Ag3Ni2O6 (P63/mcm)
functional: r²SCAN
ΔH_f: -0.5 eV atom⁻¹

IrSbP (P21212)
functional: r²SCAN
ΔH_f: -0.6 eV atom⁻¹